Calculated properties

[DFT-r2SCAN] O_i in a-InGaZnO4, at a site where it rests at charge 0 as a peroxide ion, with O bonded to Zn at 1.95 Å, Zn at 2.06 Å, and O bonded to Ga at 1.90 Å, In at 2.32 Å (remark: a learned potential made the glass; not checked against measurements, and a related check on crystals missed; a single hole may be bound too weakly; one site in one model): effective Hubbard correlation energy U of the defect = -1.06 eV